crystal, space group, case, method, result
FeCo4Ge3, P4/mmm, -, DFT-PBEsol, lowest optical phonon at the zone centre (negative if imaginary) 67.47 cm⁻¹
SrLaPSe, R3m, +0.8% biaxial strain in the (0001) plane, MS2, volume 30 Å³/atom
Ti2HfBi, P4/mmm, -, DFT (r2SCAN), lowest optical phonon at the zone centre (negative if imaginary) 100.0 cm⁻¹
In2GaP3, I-4m2, -, PET-OMat-S (machine-learned potential), mean lattice thermal conductivity at 300 K 38.03 W/(m K); lattice thermal conductivity across the c axis at 300 K 41.78 W/(m K); mean lattice thermal conductivity at 300 K with a single isotope of each element 38.81 W/(m K)
Ta2Pd, P4/nmm, under +2.25% shear between [001] and [100], rVV10, density of states within about 0.2 eV of the Fermi level 0.824 states/eV per atom
BeMg3SeTeS2, Cm, +0.8% [010] uniaxial strain, DFT (r2SCAN), lowest optical phonon at the zone centre (negative if imaginary) 65.38 cm⁻¹; mean electronic relative permittivity 4.577; long-wavelength refractive index (mean over directions) 2.139
MgCd2S3, P3m1, (0001) in-plane biaxial strain of -3%, r2SCAN+D3(BJ)-ATM, theoretical band gap 1.9 eV
ScAgAu, I4mm, -, DFT-PBEsol, elastic constant C13 86.23 GPa; elastic constant C33 219.8 GPa; elastic constant C44 59.51 GPa; Poisson's ratio (Hill average) 0.324
Ca2Ag2Al, Immm, -, DFT (LDA), energy of formation -0.4 eV/atom
Zr2CoSi2, C2/m, -, DFT (r2SCAN), volume 16 Å³/atom
TiW2CN2, Amm2, -, DFT-PBEsol, bulk modulus 355 GPa
Ta8Ni3C, P422, on the lattice of Ta8Si3C, DFT (r2SCAN), mean distance to the nearest neighbour 2.521 Å; mean distance from the Ni site to its 10 nearest neighbours 2.594 Å